DFT results

formula & space group & case & functional & result & expt. \\
\hline
PtVSe₄ & No. 164 & - & r2SCAN+rVV10 & atomic volume 21.0 Å³/atom & - \\
Pb$_{2}$STe & R$\bar{3}$m & - & PET-MAD-S 1.6 (machine-learned potential) & atomic volume 30.8 Å³/atom & - \\
Ga$_{6}$InSb$_{7}$ & Imm2 & +0.75% uniaxial deformation along [010] & PBEsol & first-shell Sb bond distance (max.) 2.811 angstrom; average Poisson strain -0.184 % & - \\
Au$_{3}$KS$_{2}$ & C2/m & +2.25% uniaxial deformation along [001] & PET-MAD-S 1.6 (machine-learned potential) & atomic volume 26.6 Å³/atom & - \\
WMoS2Se2 & P-6m2 & +1% biaxial strain in the (0001) plane & PBE+D3(BJ) & minimum optical phonon frequency ω$_{min}$ at the Γ point (imaginary modes negative) 28.64 cm⁻¹ & - \\
Sn$_{2}$TiZrS$_{8}$ & - & two-dimensional crystal, biaxially strained in plane by +1% & optB88-vdW & electron affinity χ 6.76 eV & - \\
Gd3InN & Pm-3m & - & PBE & cell parameter a 4.886 angstrom; D$_{calc}$ 8.551 g/cc; nearest-neighbor distance averaged over all atoms 2.645 angstrom & a = 4.863 Å (cubic) \\
ZnSnN$_{2}$ (zinc tin nitride) & P$\bar{6}$m2 & +2% uniaxial deformation along [1$\bar{1}$00] & PET-MAD-S 1.6 (machine-learned potential) & E$_{strain}$ 2.097 meV atom⁻¹; axial stress under uniaxial loading (tensile positive) 2.788 GPa & - \\